First-principles data

- Mg at the Σ5 (001) twist grain boundary in bcc Mo, one solute atom per 0.99 nm²: DFT (PBEsol) (remark: only its sign in r2SCAN was checked against measurements) Rice-Wang change in work of separation per solute atom, solute left in its as-cleaved position (negative if embrittling) -1.42 eV